[r²SCAN+rVV10] PtPaSe4 (space group P2/m): E_form = -1.0 eV atom⁻¹
[r²SCAN+rVV10] Rb2Pb2TeSe2 (space group C2/c): crystallographic density Dx = 5.25 g/cm³, signed distance to the hull of all other phases (positive above) = 52 meV atom⁻¹, cohesive energy per atom = 3.11 eV atom⁻¹
[r²SCAN linear response] Mn5Fe2S8 (space group Amm2), transition: Curie: Curie-Weiss temperature from linear response = -1463 K
[hybrid DFT (HSE06)] HgHfF6 (space group P42/m): calculated bandgap energy = 5.3 eV
[r²SCAN+U] CaCu3Ti4O12 (space group Im-3): net magnetic moment μ = 0.0 μB/atom
[DFT (r2SCAN)] Ti6CuGe2 (space group P-62m): net magnetic moment μ = 0.0 μB/atom
[DFT-PBE] NdPt2Al (space group R-3m): average volume per atom = 19 Å3/atom
[DD-r²SCANH with spin-orbit coupling] KSbSe2 (space group C2/c): difference between the lowest direct and fundamental band gaps (E_dir − Eg) in DD-r2SCANH = 0.06 eV
[r²SCAN+rVV10] CsYMnTe3 (space group Cmcm): average volume per atom = 36 Å3/atom
[DFT (r2SCAN)] Zr2TaNbB4 (space group Pmm2): net magnetic moment μ = 0.0 μB/atom
[the learned potential PET-MAD, at its own relaxed structure and not DFT's] LiPdAs (space group P63/mmc): mean atomic volume of the MLFF-optimized structure = 15.12 Å3/atom, ML-potential energy of formation for structures optimised with the same potential = -0.572 eV atom⁻¹, ML-potential decomposition energy (negative if stable, all structures relaxed with the same potential) = 57 meV atom⁻¹
[r²SCAN+U] FeScO3 (space group R3m): E_form = -2.8 eV atom⁻¹
[DFT (r2SCAN)] CuCo(TeO3)2 (space group P21/c): net magnetic moment μ = 0.0 μB/atom
[r²SCAN+U] MnHfO3 (space group Pna2_1): crystallographic density Dx = 7.96 g/cm³, signed distance to the hull of all other phases (positive above) = 37 meV atom⁻¹
[DFT-PBE] V3PtB4 (space group Pmmm): calculated bandgap energy = 0.0 eV
[DFT-PBE] MnF2 (space group I4/mcm): net magnetic moment μ = 0.0 μB/atom
[DFT (r2SCAN)] BiSc3Te3 (space group P2_1/m): E_form = -1.2 eV atom⁻¹
[DFT (r2SCAN)] V3O5(OH) (space group Pmn2_1): net magnetic moment μ = 0.4 μB/atom
[DFT (r2SCAN)] SrCoO2 (space group I-42d): E_form = -2.0 eV atom⁻¹
[DFT (r2SCAN)] Ni8B4H3 (space group P-42m): crystallographic density Dx = 7.80 g/cm³, cohesive energy per atom = 4.74 eV atom⁻¹, total DOS at the Fermi energy = 0.268 per eV per atom
[r²SCAN+U] Cs2Co2O5 (space group R32): largest site-resolved magnetic moment = 2.79 μB, spontaneous magnetization = 0.00 T, magnetic energy difference ΔE = E_other − EFM (lowest-energy other order) = -447 meV per magnetic atom
[r²SCAN+D4] AuGaCl5 (space group C2): E_form = -0.9 eV atom⁻¹
[HSEsol] Tl2CdGeSe4 (space group I-42m): E_form = -0.5 eV atom⁻¹
[DFT (r2SCAN)] Rb4LiTlO4 (space group I222): crystallographic density Dx = 5.10 g/cm³, signed distance to the hull of all other phases (positive above) = 45 meV atom⁻¹, cohesive energy per atom = 3.08 eV atom⁻¹